According to PBEsol+D3(BJ), P substituting for Ge (site 7 of 7) in Ge7Si [Pm] (1 in 28) (remark: doubtful: it includes the strain energy of another functional's geometry) has a ΔE_sub of 0.41 eV.
At the PBEsol level, Rh substituting for Zr in tetragonal Zr2Si [I4/mcm] (substitution level 1/16) shows a ΔE_sub of 0.69 eV.
At the HSE06 level, Cl substituting for S in tetragonal Pt2AgS4 [I4_1/amd] (substitution level 1/16) shows a ΔE_sub of -1.15 eV.
According to LDA, Pb substituting for Ga (5-fold site) in tetragonal PuGa6 [P4/nbm] (substitution level 1/24) (remark: not the ground state; doubtful: it includes the strain energy of another functional's geometry) has a ΔE_sub of 1.02 eV.